According to SevenNet-l3i5 (machine-learned potential), K2OsCl5Br [I4mm] (+3% biaxial strain in the (001) plane) has an E_strained − E_unstrained of 1.732 meV per atom and a ⟨σ∥⟩ (tension positive) of 0.324 GPa.
At the LDA level, zinc-blende gallium antimonide [F-43m] (biaxially strained by +2% in the (001) plane) shows an E_strained − E_unstrained of 5.700 meV per atom and a ⟨σ∥⟩ (tension positive) of 1.606 GPa.
According to non-SCC DFTB (tight binding), w-BN [P63mc] (-3% biaxial strain in the (10-10) plane, other dimensions held) has an E_strained − E_unstrained of 29.27 meV per atom and a ⟨σ∥⟩ (tension positive) of -26.75 GPa.
According to PET-MAD-S 1.6 (machine-learned potential), ZnMgO2 [R3m] (biaxially strained by +2% in the (10-10) plane) has an E_strained − E_unstrained of 5.670 meV per atom and a ⟨σ∥⟩ (tension positive) of 3.855 GPa.
At the MACE-MPA-0 (machine-learned potential) level, AlGaIn2O6 [P-6m2] (+4.5% shear, axes [0001] and [11-20]) shows an E_strained − E_unstrained of 7.320 meV per atom and a shear stress σs of 4.482 GPa.
According to Vashishta (force field), wurtzite InP [P63mc] (+0.8% uniaxial strain along [1-100]) has an E_strained − E_unstrained of 0.417 meV per atom and a uniaxial stress (tension positive) of 0.649 GPa.
At the PET-OMat-S (machine-learned potential) level, WO3 [P-421m] (+1% biaxial strain in the (001) plane) (remark: doubtful) shows an E_strained − E_unstrained of 4.372 meV per atom and a ⟨σ∥⟩ (tension positive) of 4.184 GPa.
According to PBEsol, LiMgN [Pnma] (-4.5% biaxial strain in the (100) plane, other dimensions held) has an E_strained − E_unstrained of 37.83 meV per atom and a ⟨σ∥⟩ (tension positive) of -13.99 GPa.
According to PBEsol, Pb2SSe [P4/mmm] (biaxially strained by -2.4% in the (001) plane) has an E_strained − E_unstrained of 16.80 meV per atom and a ⟨σ∥⟩ (tension positive) of -4.314 GPa.
According to PBEsol, Cd2Zn3S3Se2 [R3m] (-3% uniaxial strain along [0001]) has an E_strained − E_unstrained of 5.969 meV per atom and a uniaxial stress (tension positive) of -2.671 GPa.
At the rVV10 level, MoW3S8 [P-6m2] (+2.4% shear, axes [0001] and [11-20]) shows an E_strained − E_unstrained of 0.467 meV per atom and a shear stress σs of 0.329 GPa.
At the r2SCAN level, C14 Al2Hf (+3% biaxial strain parallel to (0001), zero out-of-plane strain) (remark: doubtful) shows an E_strained − E_unstrained of 28.86 meV per atom.
At the Tersoff (force field) level, 21R-silicon carbide [R3m] (biaxially strained by -0.8% in the (0001) plane) shows an E_strained − E_unstrained of 2.488 meV per atom and a ⟨σ∥⟩ (tension positive) of -4.886 GPa.
At the PBE level, calcium fluoride [Fm-3m] (biaxially strained by +2% in the (001) plane) shows an E_strained − E_unstrained of 5.702 meV per atom and a ⟨σ∥⟩ (tension positive) of 3.261 GPa.
At the PET-MAD-S 1.6 (machine-learned potential) level, Ge3Si2C7 [Cm] (biaxially strained by -1.2% in the (100) plane) shows an E_strained − E_unstrained of 4.286 meV per atom and a ⟨σ∥⟩ (tension positive) of -5.195 GPa.
According to rigid-ion Morse (force field), zirconium titanate [Cmmm] (biaxially strained by +2% in the (001) plane) has an E_strained − E_unstrained of 12.91 meV per atom and a ⟨σ∥⟩ (tension positive) of 8.667 GPa.
According to PBE, BiAlPd4Y4 [P4/m] (+3% [100] uniaxial strain) (remark: doubtful) has an E_strained − E_unstrained of 4.772 meV per atom.
According to rigid-ion Morse (force field), α-chromia (under uniaxial strain of +2.25% in the [11-20] direction, other dimensions fixed) has an E_strained − E_unstrained of 5.962 meV per atom and a uniaxial stress (tension positive) of 8.536 GPa.
At the PBE+D3(BJ) level, Mo2SSe2Te [P3m1] (+1.6% biaxial strain parallel to (0001), zero out-of-plane strain) shows an E_strained − E_unstrained of 6.579 meV per atom and a ⟨σ∥⟩ (tension positive) of 3.338 GPa.
At the SevenNet-l3i5 (machine-learned potential) level, TaNb3Co8 [R3m] (+1.6% uniaxial strain along [0001], other dimensions held) shows an E_strained − E_unstrained of 3.201 meV per atom and a uniaxial stress (tension positive) of 4.962 GPa.
According to SevenNet-l3i5+D3(BJ) (machine-learned potential), Ba3B2As4 [P212121] (+1% biaxial strain in the (010) plane) has an E_strained − E_unstrained of 0.801 meV per atom and a ⟨σ∥⟩ (tension positive) of 0.384 GPa.
At the SevenNet-l3i5 (machine-learned potential) level, rhombohedral Cr2Se3 [R-3] (+2.4% biaxial strain in the (0001) plane, other dimensions held) shows an E_strained − E_unstrained of 10.91 meV per atom and a ⟨σ∥⟩ (tension positive) of 3.395 GPa.
According to SevenNet-0 (machine-learned potential), InScSiGeO7 [P1] (+2.4% biaxial strain parallel to (001), zero out-of-plane strain) has an E_strained − E_unstrained of 13.18 meV per atom and a ⟨σ∥⟩ (tension positive) of 6.636 GPa.
At the SevenNet-l3i5 (machine-learned potential) level, Sn2CuAuNi4 [Amm2] (-1% [100] uniaxial strain) shows an E_strained − E_unstrained of 0.425 meV per atom and a uniaxial stress (tension positive) of -0.977 GPa.
According to SevenNet-l3i5 (machine-learned potential), RbCuScN2 [P-4m2] (+3% uniaxial strain along [100]) has an E_strained − E_unstrained of 3.899 meV per atom and a uniaxial stress (tension positive) of 2.169 GPa.
According to r2SCAN0, GeSiO4 [Cmmm] (+3% uniaxial strain along [010], other dimensions held) (remark: doubtful: it includes the strain energy of another functional's geometry) has an E_strained − E_unstrained of 25.40 meV per atom.
At the PET-OMat-S (machine-learned potential) level, TaGeSi [I4mm] (+1% [110] uniaxial strain) shows an E_strained − E_unstrained of 1.612 meV per atom and a uniaxial stress (tension positive) of 3.182 GPa.
According to rSCAN, AlB3As4 [P-43m] (biaxially strained by -4.5% in the (001) plane) (remark: doubtful: it includes the strain energy of another functional's geometry) has an E_strained − E_unstrained of 57.47 meV per atom.
According to PBEsol, CdZnTe2 [R3m] (-4.5% biaxial strain in the (0001) plane, other dimensions held) (remark: doubtful) has an E_strained − E_unstrained of 46.05 meV per atom.
According to PET-OMAD-S (machine-learned potential), CdZnTiSe4 [I-4] (-1.5% biaxial strain in the (001) plane) has an E_strained − E_unstrained of 1.997 meV per atom and a ⟨σ∥⟩ (tension positive) of -0.859 GPa.
According to GFN1-xTB (tight binding), SnSi4C5 [I-4m2] (biaxially strained by -1.5% in the (001) plane) has an E_strained − E_unstrained of 5.807 meV per atom and a ⟨σ∥⟩ (tension positive) of -5.403 GPa.
According to PET-OMat-S (machine-learned potential), Co2GeSi [P21] (under uniaxial strain of -1.5% in the [001] direction, other dimensions fixed) has an E_strained − E_unstrained of 2.464 meV per atom and a uniaxial stress (tension positive) of -4.641 GPa.